We ran r²SCAN on K2C6F (P-3m1) and found that its crystallographic density D_x is 2.21 g cm⁻³, its signed distance to the hull of all other phases (positive above) is 33 meV per atom, its atomisation energy per atom is 6.02 eV per atom and its electronic density of states at the Fermi level N(E_F) is 0.23 per eV per atom.

We ran r²SCAN on RbNaCaI3Br (Pnma) and found that its computed minimum direct energy gap is 3.91 eV.

We ran r²SCAN on rhombohedral Ti2ON (#166) and found that its total magnetic moment per atom is 0.00 μ_B/atom.

When orthorhombic NaAlO2 (sodium aluminum dioxide) (#61) is calculated with r²SCAN (remark: without LO-TO splitting), the maximum zone-center phonon frequency (no LO-TO splitting) is 901 cm-1.

We ran r²SCAN on trigonal Mg4Ti2O5N (#164) and found that its shear modulus μ is 139 GPa and its elastic modulus is 336 GPa.

When a (001) slab of orthorhombic CaRhIr (#63) is calculated with r²SCAN, the specific surface energy is 1.59 J m-2.

When tetragonal V2Mn5Co2Al3 (#119) is calculated with r²SCAN, the crystallographic density D_x is 6.27 g cm⁻³, the signed distance to the hull of all other phases (positive above) is 64 meV per atom, the atomisation energy per atom is 4.12 eV per atom and the electronic density of states at the Fermi level N(E_F) is 0.47 per eV per atom.

We ran an optimally tuned hybrid (PBE-based, with a spin-orbit correction) on double perovskite Sr2CdTeO6 and found that its computed energy difference ΔE_g between the smallest direct and fundamental band gaps using the optimally tuned (OT) hybrid is 0.04 eV.

When Cd2SbAs (P21/c) (temperature: 600, carriers: holes, doping: 19) is calculated with r²SCAN, the μ_h (AMSET, 600 K, second-best axis) is 68 cm2/V·s, the POP share of the total hole scattering rate at 600 K (pure crystal) is 97 %, the polar optical phonon scattering rate of holes in the pure crystal at 600 K is 65.5 per ps, the hole mobility at p = 10¹⁹ cm⁻³ and 600 K (AMSET) is 66 cm2/V·s, the electrical conductivity σ computed with AMSET for 10¹⁹ cm⁻³ hole doping at 600 K is 160 S/cm and the (S²σ)_max for hole doping along the highest-PF axis (AMSET, T = 600 K) is 28.7 μW/(cm K²).

When the (110) surface of chalcopyrite LiInTe2 (I-42d) is calculated with r²SCAN, the VBM depth below vacuum is 5.85 eV.

When trigonal LiCu2Bi8As (#156) is calculated with rev-vdW-DF2, the total magnetic moment per atom is 0.00 μ_B/atom.

When a (11-22) slab of hexagonal Cr3N (#182) (spin-restricted) is calculated with GGA-PBEsol, the specific surface energy is 2.94 J m-2.

We ran r²SCAN on monoclinic Ni2In2GaSnO8 (#8) and found that its crystallographic density D_x is 6.57 g cm⁻³, its signed distance to the hull of all other phases (positive above) is 130 meV per atom, its atomisation energy per atom is 4.63 eV per atom and its electronic density of states at the Fermi level N(E_F) is 0.17 per eV per atom.

When Be2SeS (R3m) is calculated with HSE, the volume per atom is 15.6 A^3/atom.

We ran r²SCAN+U on orthorhombic TiV2O7 (#61) and found that its total magnetic moment per atom is 0.00 μ_B/atom.

When Mg2Pt3O8 (R-3m) is calculated with r²SCAN, the formation enthalpy is -1.34 eV per atom.

When KN3H (P1) is calculated with HSEsol, the volume per atom is 17.3 A^3/atom.

We ran r²SCAN+rVV10 on a (100) slab of tetragonal TlAgTe2 (#122) and found that its VBM depth below vacuum is 4.90 eV.

We ran r²SCAN on the (01-17) surface of ZnSc9N10 (P-3m1) and found that its work function Φ is 4.37 eV.

We ran r²SCAN on Ta2O3F3 (R-3m) and found that its formation enthalpy is -3.23 eV per atom.

We ran r²SCAN on hexagonal Ag2PbBi (#187) and found that its total magnetic moment per atom is 0.00 μ_B/atom.

We ran r²SCAN on Mg4B4O (P-3m1) (spin-orbit: if heavy) and found that its logarithmic moment ω_log of the Eliashberg spectral function at the r2SCAN level, after any spin-orbit correction is 52.9 meV, its r2SCAN London penetration depth λ_L in the clean limit, including any SOC correction is 54 nm, its r2SCAN superconducting coherence length in the clean limit, including any spin-orbit correction is 58 nm, its spread of the SC gap Δ(k) over the FS (r2SCAN, incl. any SOC correction) is 264 % and its λ⟨ω²⟩ (r2SCAN, with any SOC correction) is 2396 meV².

When rhombohedral Ca6Mg(CO3)7 (#148) (temperature: 300) is calculated with r²SCAN, the highest principal lattice thermal conductivity (LTC) at 300 K from an r2SCAN phonon BTE calculation is 1.73 W/m·K, the isotopically pure average lattice thermal conductivity at 300 K (r2SCAN, BTE) is 1.68 W/m·K, the four-phonon scattering fraction for heat-carrying modes at 300 K from the Boltzmann transport equation with r2SCAN is 34.0 %, the thermal-conductivity-weighted median phonon mean free path at 300 K from r2SCAN BTE calculations is 12.0 nm, the a-axis lattice thermal conductivity at 300 K (r2SCAN, phonon BTE) is 1.73 W/m·K and the r2SCAN lattice thermal conductivity κ_L in the b direction at 300 K from the phonon Boltzmann equation is 1.73 W/m·K.

When orthorhombic SrCuScTe3 (#63) (temperature: 600, bands: hse06, carriers: electrons, doping: 19) is calculated with strained cells' stresses (r²SCAN+rVV10), the longitudinal (P-wave) modulus fed into AMSET is 76 GPa.